Calculated properties

Compound; Case; Functional; Remark; Result
non-crystalline In–Ga–Zn oxide with [In]:[Ga]:[Zn] = 1:3:2; "O atom (bonded to 1 In, 1 Ga and 1 Zn; 2.53 Å from the defect) at interstitial H (charge -1; as H on metal; nearest metals Ga at 1.6 Å, Ga at 2.5 Å, Zn at 2.8 Å, Zn at 2.9 Å and Zn at 3.4 Å)"; HSE06 on r2SCAN geometries; "such values missed their lab check; a learned potential made the glass; usually not the lowest form at this charge; includes a lasting rearrangement of the glass"; quadrupole coupling C_Q of ¹⁷O 5.32 MHz
the gas-phase dissociation GeH3(OtBu)⁺ → GeH2(OtBu)⁺ + H; -; ωB97M-V//ωB97X-D3(BJ); not checked against measurements; dissociation energy at 0 K 1.36 eV